HISS predicts that V6MnCo (space group Cmmm) (+0.75% biaxial strain in the (010) plane) has a calculated band gap of 0.00 eV.
AM05 predicts that YRu4Si6 (space group I-42m) has a density of states within about 0.4 eV of the Fermi level of 0.376 states/eV per atom.
PBEsol predicts that Zr2V3Mo2 (space group #166) has a density of states within about 0.2 eV of the Fermi level of 1.372 states/eV per atom, a shear modulus (Hill average) of 33.94 GPa, a Young's modulus (Hill average) of 95.52 GPa, an elastic constant C11 of 221.9 GPa, an elastic constant C12 of 130.8 GPa and an elastic constant C13 of 154.0 GPa.
PBEsol gives NbRuCoAl (space group #216) an elastic constant C12 of 189.0 GPa, an elastic constant C44 of 113.5 GPa, a largest spin moment on one atom of 0.817 μB, a Poisson's ratio (Hill average) of 0.334, a longitudinal speed of sound in a polycrystal of 6.293 km/s and a transverse speed of sound in a polycrystal of 3.143 km/s.
rSCAN gives Ag3PSe4 (space group #215) a volume of 25.2 Å³ per atom.
mBEEF predicts that Hf8Cr (space group #139) (at the lattice parameters of Nb8Cr) has a density of states within about 0.2 eV of the Fermi level of 1.316 states/eV per atom.
r2SCAN predicts that Tl3WO3F3 (space group R3) (at 8 GPa) has a hole mass (harmonic mean over directions) of 1.626 m_e.
PET-OMat-S (machine-learned potential) predicts that WMoP2As2 (space group #8) (under biaxial strain of +2.25% in the (010) plane) has a volume of 16.4 Å³ per atom.
PBEsol predicts that Ag4CuAuBi2Te8 (space group I-4m2) has a density of states within about 0.4 eV of the Fermi level of 0.550 states/eV per atom.
PBEsol predicts that NaAlSi (space group #129) (ε_biax = +2% in the (001) plane, all other strains zero) has a density of states within about 0.2 eV of the Fermi level of 0.142 states/eV per atom, an energy relative to the unstrained cell of 5.092 meV/atom and a mean in-plane stress, positive in tension of 2.189 GPa.
MACE-MPA-0 (machine-learned potential) gives TaW4CrN6 (space group #187) (remark: without LO-TO splitting) a highest zone-center phonon frequency of 558 cm⁻¹.
MACE-MPA-0 (machine-learned potential) predicts that Mg2Cd2ZnSe5 (space group #160) (remark: without LO-TO splitting) has a highest zone-center phonon frequency of 269 cm⁻¹.
r²SCAN+rVV10 gives AuCuIn (space group #187) a calculated band gap of 0.00 eV.
r²SCAN+D3(BJ) predicts that C6H12AgN2O8 (space group #2) (under 2 GPa) (remark: doubtful: the average over energy may be far from the value at the Fermi level itself, and can even change the other way) has a density of states within about 0.4 eV of the Fermi level of 0.097 states/eV per atom.
PBEsol predicts that BaZrAs2 (space group P63/mmc) (-1% biaxial strain in the (10-10) plane) has a density of states within about 0.2 eV of the Fermi level of 0.204 states/eV per atom, an energy relative to the unstrained cell of 2.007 meV/atom and a mean in-plane stress, positive in tension of -1.218 GPa.
PET-OMAD-S (machine-learned potential) gives Cd6Hg2Se5Te3 (space group #156) a volume of 30.5 Å³ per atom.
LDA gives Pb5GeSn4 (space group #160) a density of states within about 0.2 eV of the Fermi level of 0.204 states/eV per atom.
r2SCAN gives SrAuSn3 (space group #107) a volume of 27.8 Å³ per atom.
PET-MAD-S 1.6 (machine-learned potential) gives MgPb3S3Se (space group #160) (under biaxial strain of +3% in the (0001) plane) an energy relative to the unstrained cell of 11.02 meV/atom and a mean in-plane stress, positive in tension of 2.296 GPa.
r2SCAN gives KLi2Pb2Cl8 (space group #2) a formation energy of -1.52 eV per atom.
PBEsol gives MoSbF6 (space group #147) (remark: not the ground state) a volume of 16.3 Å³ per atom.
PET-OMAD-S (machine-learned potential) gives Nb4Zn3 (space group #191) a volume of 15.7 Å³ per atom.
Stillinger-Weber (force field) predicts that ZnHgSSe (space group #156) has a volume of 24.0 Å³ per atom.
LDA predicts that HfV2SiC4 (space group P3m1) (at 8 GPa) has a density of states within about 0.2 eV of the Fermi level of 0.663 states/eV per atom.